compound; symmetry; system; theory; remark; result
Nb2S9; P-1; -; optB88-vdW; -; "calculated largest Eg near the Fermi energy 1.143 eV; calculated highest occupied to lowest unoccupied eigenvalue gap 1.143 eV"
Ni2CuAl2; R3m; neutral point defect V_Al (next to 6 Al, 3 Cu and 3 Ni), 35-atom supercell; BEEF-vdW; -; near-Fermi-level density of states (DOS, window half-width ≈ 0.4 eV) 0.579 states/eV per atom
WMo2Si6(001); Fmmm; 6.8 Å thick film; r2SCAN+SOC; -; work function Φ 4.22 eV
YMnAlS4; Imma; point defect Ga_Al, 1-in-4 replacement; r2SCAN+rVV10; not the ground state; "net μ_spin per cell 19.97 μ_B; largest atomic spin magnetic moment 4.482 μ_B"
La4Y4Sc(101); I4/mmm; 9.1 Å thick film; GGA-PBEsol; -; near-Fermi-level density of states (DOS, window half-width ≈ 0.2 eV) 2.041 states/eV per atom
SrSn2Te3; Pmc21; neutral point defect Ar_i, 24-atom supercell; r²SCAN; -; largest host-atom relaxation distance 0.576 Å
RuCo7Si8; R3; neutral point defect V_Si (site 4 of 4), 32-atom supercell; OFR2; -; "near-Fermi-level density of states (DOS, window half-width ≈ 0.4 eV) 0.478 states/eV per atom; spin polarization near EF -36.50 %; net μ_spin per cell 6.246 μ_B; largest atomic spin magnetic moment 0.692 μ_B"
YNpSb2; P4/mmm; point defect La_Np, 1-in-8 replacement; rVV10; -; "near-Fermi-level density of states (DOS, window half-width ≈ 0.4 eV) 1.046 states/eV per atom; spin polarization near EF 82.52 %; net μ_spin per cell 26.99 μ_B; largest atomic spin magnetic moment 3.587 μ_B"